Computed values

1. titanium-containing Σ = 5 (001) twist boundary in face-centred cubic Cu, substituting for Cu, 1.56 solute atoms per nm²: r²SCAN (remark: the functionals differ on the solute's moment) Ti solute magnetic moment 0.44 Bohr magnetons